{"formula": "the reaction H2* → 2 H* on Ru(0001) precovered with 2.5 acac per nm²", "case": "1.59 nm² cell, acac: acetylacetonate", "xc": "optB88-vdW//rev-vdW-DF2", "remark": "not checked against measurements", "reaction energy with each species adsorbed separately [eV]": -0.71}